DFT results

an O vacancy with added H near the interface of amorphous La2O3 on amorphous SiO2, 1.6 Å into the amorphous SiO2 from interface 1 | r²SCAN (remark: one site in one model; a metastable level in HSE06; the same calculation in HSE06 missed its lab check) | transition level above valence band of amorphous La2O3 (0/-1) 2.19 eV